r²SCAN+rVV10 gives Sr2AuSb [#225] a mass density of 6.82 g/cm^3, an energy relative to the most stable decomposition products of 16 meV per atom and a cohesion energy of 3.68 eV per atom. r²SCAN+rVV10 predicts that TlBiP2Se6 [P21/c] has a mass density of 5.89 g/cm^3, an energy relative to the most stable decomposition products of 7 meV per atom and a cohesion energy of 3.13 eV per atom. r2SCAN meta-GGA predicts that Sm3CuSi2 [Pnma] has a mass density of 6.71 g/cm^3, an energy relative to the most stable decomposition products of -15 meV per atom and a N(E_F) of 0.48 per eV per atom. r2SCAN meta-GGA gives Ba3NiO5 [#140] a mass density of 5.97 g/cm^3, an energy relative to the most stable decomposition products of 73 meV per atom, a cohesion energy of 5.02 eV per atom and a N(E_F) of 0.38 per eV per atom. r2SCAN meta-GGA predicts that Ca4RhIn [#2] (no spin) has a mass density of 3.52 g/cm^3, a cohesion energy of 3.12 eV per atom and a N(E_F) of 0.411 per eV per atom. r2SCAN meta-GGA predicts that SrSn2O5 [#64] has a mass density of 6.12 g/cm^3, an energy relative to the most stable decomposition products of 172 meV per atom and a cohesion energy of 4.90 eV per atom. r²SCAN+D4 predicts that Sb4Te2S [#166] has a mass density of 5.97 g/cm^3, an energy relative to the most stable decomposition products of 15 meV per atom and a N(E_F) of 0.01 per eV per atom. r2SCAN meta-GGA gives Ti3TaC4 [#221] a mass density of 7.43 g/cm^3, an energy relative to the most stable decomposition products of 0 meV per atom, a cohesion energy of 7.52 eV per atom and a N(E_F) of 0.21 per eV per atom. r²SCAN+rVV10 predicts that Ruddlesden-Popper barium orthostannate [#139] has a mass density of 6.68 g/cm^3, an energy relative to the most stable decomposition products of -29 meV per atom and a cohesion energy of 5.46 eV per atom. Experimentally, Ba2SnO4 (I4/mmm) has a density of 6.4 g/cm³ (nanostructure, experimental, nanocrystalline powder, hydrostatic in toluene). DFT (PBEsol) gives B1 scandium arsenide a mass density of 5.03 g/cm^3, an energy relative to the most stable decomposition products of -304 meV per atom and a N(E_F) of 0.14 per eV per atom. r2SCAN meta-GGA predicts that InGa2N3 [#36] has a mass density of 6.50 g/cm^3, an energy relative to the most stable decomposition products of 12 meV per atom and a cohesion energy of 4.20 eV per atom. r²SCAN+rVV10 gives CuCdAlS3 [#21] a mass density of 4.09 g/cm^3, an energy relative to the most stable decomposition products of 23 meV per atom and a cohesion energy of 3.96 eV per atom. r²SCAN+rVV10 predicts that SmPdHg [P-62m] has a mass density of 11.65 g/cm^3, an energy relative to the most stable decomposition products of -43 meV per atom and a N(E_F) of 0.67 per eV per atom. r²SCAN+rVV10 gives Pm6ZnS4 [#63] a mass density of 6.43 g/cm^3, an energy relative to the most stable decomposition products of -4 meV per atom and a N(E_F) of 0.49 per eV per atom. r2SCAN meta-GGA predicts that dolerophanite (copper oxysulfate) has a mass density of 4.17 g/cm^3, an energy relative to the most stable decomposition products of 17 meV per atom and a cohesion energy of 4.21 eV per atom. As measured, Cu2O(SO4) (C2/m) has a density of 4.16 g/cm³ (dolerophanite, single crystal, calculated from X-ray cell). r2SCAN meta-GGA predicts that Heusler LaCu2In has a mass density of 7.86 g/cm^3, an energy relative to the most stable decomposition products of 68 meV per atom, a cohesion energy of 3.82 eV per atom and a N(E_F) of 0.35 per eV per atom. r²SCAN+rVV10 gives alpha-tin monoxide [#129] a mass density of 6.52 g/cm^3, an energy relative to the most stable decomposition products of 39 meV per atom, a cohesion energy of 4.58 eV per atom and a N(E_F) of 0.02 per eV per atom. When it is measured, the density is 6.45 g/cm³ (tP4) and the cohesive energy is 837.1 kJ/mol (enthalpy of atomisation at 298.15 K). r2SCAN meta-GGA predicts that PdPtSi2 [#11] has a mass density of 9.94 g/cm^3, an energy relative to the most stable decomposition products of -8 meV per atom, a cohesion energy of 5.39 eV per atom and a N(E_F) of 0.24 per eV per atom. r2SCAN meta-GGA gives γ-tantalum oxynitride a mass density of 8.68 g/cm^3, an energy relative to the most stable decomposition products of 42 meV per atom and a cohesion energy of 7.33 eV per atom. r²SCAN0 predicts that double perovskite barium holmium niobate has a mass density of 7.06 g/cm^3 and an energy relative to the most stable decomposition products of -76 meV per atom. r2SCAN meta-GGA gives Mn3Co4Sn [#139] a mass density of 8.75 g/cm^3, an energy relative to the most stable decomposition products of 49 meV per atom, a cohesion energy of 4.07 eV per atom and a N(E_F) of 0.72 per eV per atom. r2SCAN meta-GGA gives Cd6PdO8 [#225] a mass density of 7.47 g/cm^3, an energy relative to the most stable decomposition products of -2 meV per atom and a cohesion energy of 3.35 eV per atom. DFT (PBEsol) gives In4SbS8 [#8] a mass density of 4.34 g/cm^3 and a N(E_F) of 0.35 per eV per atom. r2SCAN meta-GGA gives Sr2ScMoO6 [#14] a mass density of 5.32 g/cm^3, an energy relative to the most stable decomposition products of -19 meV per atom, a cohesion energy of 6.13 eV per atom and a N(E_F) of 0.29 per eV per atom.